DFT results

crystal  symmetry  case  theory  remark  result
Al1 Mg2 Na1 S2 Se2  Fmm2, No. 42  -  PBEsol  -  formation energy from the elements -1.2 eV/atom
molybdenum(III) oxide  R$\bar{3}$c, No. 167  -  r2SCAN  -  unit-cell edge length a 4.651 Å; cell length c 16.82 Å; crystallographic density D$_x$ 7.584 g cm⁻³; mean nearest-neighbour distance 2.051 Å; mean Mo–neighbor distance (6 nearest neighbors) 2.091 Å
Mg3Y3Pd2Au  -  (10-10) film, about 13 Å thick (on the ordered crystal's own axes), with Sc for the outermost Y  r2SCAN  -  theoretical bandgap energy 0.0 eV
Ba5ZnIn2  -  (010) film, about 7 Å thick (on the ordered crystal's own axes)  WC  -  electronic density of states near the Fermi level (within about 0.2 eV) 0.845 states/eV per atom
MnPd14Cu  P4/mmm  neutral Pd vacancy (site 3 of 5), 32-atom cell  r2SCAN  -  electronic density of states near the Fermi level (within about 0.4 eV) 1.148 states/eV per atom; near-E$_F$ spin polarization -19.91 %; total magnetization of the cell 17 μ_B; largest atomic spin magnetic moment 4.273 μ_B
Ga1 Mg2(10$\bar{1}$0) surface  P$\bar{6}$2m, No. 189  film thickness 6.7 Å  PET-OMAD-S (machine-learned potential)  -  surface formation energy 0.8 J/m2
Hf3 N4 Nb1  R$\bar{3}$m, No. 166  -  HSE06  doubtful: it includes the strain energy of another functional's geometry  formation energy from the elements -1.6 eV/atom
Cu3 Ga4 Ir1 Sr2  P$\bar{4}$m2, No. 115  neutral antisite copper on the gallium sublattice (CuGa) (site 3 of 3), supercell of 30 atoms  LDA  -  electronic density of states near the Fermi level (within about 0.4 eV) 0.490 states/eV per atom
Co1 Fe1 Ni3(001) surface  Cmcm, No. 63  film thickness 3.5 Å  MEAM (force field)  -  surface formation energy 2.0 J/m2
Ga2 Se1 Y2(11$\bar{2}$0) surface  R$\bar{3}$m, No. 166  film thickness 4.1 Å  SevenNet-0 (machine-learned potential)  -  surface formation energy 0.9 J/m2
YBiO3  C2/c  Pb substituting for Bi, 1 in 8  HSE06  -  ΔE$_{sub}$ 1.6 eV
rubidium hydrosulfide(11$\bar{2}$0) surface  R3m, No. 160  film thickness 10.3 Å  HSE06  -  conduction band minimum below the vacuum level 1.4 eV
Ag2 Pd1 Sn1  P$\bar{6}$m2, No. 187  cadmium substituting for palladium (CdPd), substituted fraction x = 1/9  r2SCAN  -  unit-cell edge length a 3.049 Å; cell length c 9.398 Å; doped-site bond distance d$_{avg}$, averaged over the 12 nearest neighbours 2.952 Å; per-atom volume change ΔV/V$_0$ 0.686 %
CoCuF6  C2/m  Cd substituting for Cu, 1 in 4  rVV10  -  electronic density of states near the Fermi level (within about 0.4 eV) 0.453 states/eV per atom; near-E$_F$ spin polarization -85.92 %; total magnetization of the cell 7 μ_B; largest atomic spin magnetic moment 0.778 μ_B
Ga1 N6 Sc5  P4/mmm, No. 123  -  PET-MAD-S 1.6 (machine-learned potential)  -  formation energy from the elements -1.9 eV/atom
TaV5Rh2  P-4m2  Mo substituting for Ta, 1 in 4  r2SCAN  -  electronic density of states near the Fermi level (within about 0.4 eV) 0.931 states/eV per atom
H9 Li2 Mg1 Ni3  P$\bar{3}$m1, No. 164  -  r2SCAN  -  electronic density of states near the Fermi level (within about 0.4 eV) 0.133 states/eV per atom; formation energy referenced to the Pm$\bar{3}$m phases of LiNiH$_3$ and MgNiH$_3$ -24.37 meV/atom
NiCuF6  R-3  (11-20) surface, 4.9 Å film  HSE06  -  net magnetization 0.4 μ_B/atom
Na4La2TcReN8  C2  -  HSE06  -  theoretical bandgap energy 2.5 eV
Ba3Ca3As2P4  P-62m  -  PET-OMat-S+D3(BJ) (machine-learned potential)  -  elastic stiffness constant C$_{44}$ 29.85 GPa; ν (Hill average) 0.279
FrLiPo  P4/nmm  (100) surface, 10.3 Å film  HSE12s+SOC  -  valence band maximum below the vacuum level 3.4 eV
Cs4 Pd1 Pt1 Te4  C2/m, No. 12  -  r2SCAN  -  mean atomic volume 39 Å³ per atom
Mo2 S8 W1 Zr1  P3m1, No. 156  bismuth substituting for molybdenum (BiMo) (site 2 of 2), substituted fraction x = 1/8  r²SCAN+rVV10  -  ΔE$_{sub}$ 5.5 eV
Hf2GaC  P63/mmc  -  PBEsol  -  mean atomic volume 16 Å³ per atom
S1 Se4 Sr5(100) surface  I4/mmm, No. 139  film thickness 4.4 Å  r2SCAN  -  theoretical bandgap energy 2.9 eV
ScZnIn  P63mc  -  r2SCAN  -  unit-cell edge length a 4.492 Å; cell length c 6.895 Å
Co2 Hf3 Rh1  Cmmm, No. 65  -  PBEsol  -  formation energy from the elements -0.5 eV/atom
pyrite-type SiN$_2$  -  -  HSEsol  -  theoretical lowest direct band-gap energy E$_{dir}$ 7.357 eV; median optical transition energy E$_{med}$ 12.32 eV
Au1 Pd14 Sc1  P4/mmm, No. 123  neutral palladium vacancy (VPd) (site 3 of 5), 32-atom cell, μ$_i$ = μ$_i$(pure element)  r2SCAN  -  formation energy E$_f$ 1.5 eV
B1 Ru3 Ta1  Pm$\bar{3}$m, No. 221  molybdenum substituting for tantalum (MoTa), substituted fraction x = 1/8  r2SCAN  -  unit-cell edge length a 4.039 Å; doped-site bond distance d$_{avg}$, averaged over the 12 nearest neighbours 2.826 Å; per-atom volume change ΔV/V$_0$ -0.212 %
Ba2Mg2Ga  C2/c  -  PBEsol  -  formation energy from the elements -0.2 eV/atom
Al7 As4 P3  R3m, No. 160  neutral phosphorus vacancy (VP) (site 1 of 3), supercell of 56 atoms  HSE06  doubtful  theoretical maximum bandgap in the neighbourhood of the Fermi energy 0.630 eV; total magnetization of the cell 0.500 μ_B; largest atomic spin magnetic moment 0.048 μ_B